Crystal	System	Theory	Remark	Isotropic hyperfine coupling constant A_iso of the 14N nucleus with the most spin density, charge state -1 [MHz]
Ga vacancy near the interface of Si3N4 on polar Al0.25Ga0.75N	depth 0.7 Å into Al0.25Ga0.75N from interface 1 (metal-face Al0.25Ga0.75N(0001)/Si3N4 interface), bonded to 4 N	HSE06	one site in one model; this method missed its lab check	20.0